K2Pt(IO3)6 in No. 148 | hybrid DFT (HSE06) | calculated band gap 4.07 eV
intermetallic CuCdIn4 in No. 124 | DFT (r2SCAN) | volumetric mass density 7.92 g cm⁻³ | atomization energy per atom 2.43 eV/atom | electronic density of states at the Fermi level N(EF) 0.38 per eV per atom
magnesium chromium vanadium oxide MgCrVO4 in No. 74 | r2SCAN+U | net magnetization 0.14 μ_B/atom
intermetallic Ho2Th in No. 166 | r2SCAN+rVV10 | Wulff shape elongation 1 | flatness of the crystal's equilibrium form 1.049 | Wulff area fraction of the main facet family 31 % | area-weighted mean surface energy from the Wulff construction 1.28 J/m² | E_f of a 5 nm nanoparticle 0.286 eV/atom | ECS sphericity 0.94
NbO in Pm-3m | DFT (r2SCAN) | Wulff shape elongation 1 | flatness of the crystal's equilibrium form 1 | Wulff area fraction of the main facet family 65 % | area-weighted mean surface energy from the Wulff construction 1.81 J/m² | E_f of a 5 nm nanoparticle -2.029 eV/atom | ECS sphericity 0.90
terbium titanium oxide Tb2Ti2O7 in No. 227 | G₀W₀@r2SCAN (remark: 4f levels left out) | one-shot GW band gap 4.82 eV
epsilon-Ag2V4O11 | derived from a search for surface states (r2SCAN) | fraction of the bulk semilocal band gap retained at the surface 63 %
orthorhombic Ca2Si | hybrid DFT (HSE06) | calculated band gap 0.68 eV [observed: band gap = 0.9 eV (298 K)]
Fe2Co2Al in R-3m, neutral Co vacancy | DFT (r2SCAN) | change in net spin moment caused by a single vacancy -1.45 μB
Ga4GeAs2S in I-42m | r2SCAN+rVV10 | volumetric mass density 4.99 g cm⁻³ | E_hull (compound itself excluded from the hull) 9 meV/atom | atomization energy per atom 3.57 eV/atom
(100)-oriented BiGe3Te6 surface in No. 11 | r2SCAN+rVV10 (remark: perhaps lowered by a distortion) | surface energy 0.28 J/m²
Mo2N in I41/amd | RPA on RPBE's orbitals, for r2SCAN+rVV10's lowest face | surface energy γ (RPA) 2.18 J/m²